First-principles data

V_O in a-In-Ga-Zn-O (In:Ga:Zn = 1:3:6), simulation cell of 154 atoms, sample ID 3 by HISS + transition-state theory with r2SCAN prefactors (remark: a learned potential made the glass; not checked against measurements) -> log10 of the pre-exponential factor of the diffusion coefficient in cm²/s, q = +2, from 100 to 400 °C -0.7
a-In-Ga-Zn-O (In:Ga:Zn = 3:1:1) containing an H_i defect, simulation cell of 168 atoms, sample ID 7 by r2SCAN + transition-state theory (remark: a learned potential made the glass; the activation energy is too high, to judge by measurements) -> log10 of the pre-exponential factor of the diffusion coefficient in cm²/s, q = +1, from 100 to 400 °C -1.1
oxygen vacancy in amorphous indium–zinc oxide (In:Zn atomic ratio 2:1), simulation cell of 168 atoms, sample ID 5 by HSE06 (relaxed in HSE06) + transition-state theory with r2SCAN prefactors (remark: a learned potential made the glass; not checked against measurements; corrected for the glass's own relaxation) -> log10 of the pre-exponential factor of the diffusion coefficient in cm²/s, q = +2, from 100 to 400 °C -0.5
interstitial H in amorphous In-Sn-Zn oxide (In:Sn:Zn = 3:1:2), 145-atom sample no. 1 by HISS + transition-state theory with r2SCAN prefactors (remark: a learned potential made the glass; the activation energy is too high, to judge by measurements on In-Ga-Zn oxides) -> log10 of the pre-exponential factor of the diffusion coefficient in cm²/s, q = +1, from 100 to 400 °C -2.7
V_O in a-In-Ga-Zn-O (In:Ga:Zn = 1:3:2), simulation cell of 168 atoms, sample ID 1 by r2SCAN + transition-state theory (remark: a learned potential made the glass; not checked against measurements; corrected for the glass's own relaxation) -> log10 of the pre-exponential factor of the diffusion coefficient in cm²/s, q = +2, from 100 to 400 °C -1.9
interstitial H in amorphous Ga-Zn oxide (Ga:Zn = 5:1), 174-atom sample no. 6 by HISS + transition-state theory with r2SCAN prefactors (remark: a learned potential made the glass; the activation energy is too high, to judge by measurements) -> log10 of the pre-exponential factor of the diffusion coefficient in cm²/s, q = +1, from 100 to 400 °C -0.7
interstitial H in amorphous In-Zn oxide (In:Zn = 5:1), 174-atom sample no. 4 by HSE06 (relaxed in HSE06) + transition-state theory with r2SCAN prefactors (remark: a learned potential made the glass; the activation energy is too high, to judge by measurements) -> log10 of the pre-exponential factor of the diffusion coefficient in cm²/s, q = +1, from 100 to 400 °C -2.1
hydrogen interstitial defect in a-Ga-Zn-O, Ga/Zn = 1/5, simulation cell of 150 atoms, sample ID 5 by HSE06 (relaxed in HSE06) + transition-state theory with r2SCAN prefactors (remark: a learned potential made the glass; the activation energy is too high, to judge by measurements) -> log10 of the pre-exponential factor of the diffusion coefficient in cm²/s, q = +1, from 100 to 400 °C -0.2
a-In-Ga-Zn-O (In:Ga:Zn = 3:1:2) containing an H_i defect, simulation cell of 168 atoms, sample ID 7 by r2SCAN + transition-state theory (remark: a learned potential made the glass; the activation energy is too high, to judge by measurements) -> log10 of the pre-exponential factor of the diffusion coefficient in cm²/s, q = +1, from 100 to 400 °C -0.7
a-In-Ga-Zn-O (In:Ga:Zn = 4:2:3) containing an H_i defect, simulation cell of 168 atoms, sample ID 4 by HISS + transition-state theory with r2SCAN prefactors (remark: a learned potential made the glass; the activation energy is too high, to judge by measurements) -> log10 of the pre-exponential factor of the diffusion coefficient in cm²/s, q = +1, from 100 to 400 °C -0.6
an O vacancy in amorphous In-Zn oxide (In:Zn = 1:1), 162-atom sample no. 4 by HISS + transition-state theory with r2SCAN prefactors (remark: a learned potential made the glass; not checked against measurements) -> log10 of the pre-exponential factor of the diffusion coefficient in cm²/s, q = +2, from 100 to 400 °C -1.3
interstitial H in amorphous In-Ga-Zn oxide (In:Ga:Zn = 1:4:1), 174-atom sample no. 7 by HSE06 + transition-state theory with r2SCAN prefactors (remark: a learned potential made the glass; the activation energy is too high, to judge by measurements) -> log10 of the pre-exponential factor of the diffusion coefficient in cm²/s, q = +1, from 100 to 400 °C -2.0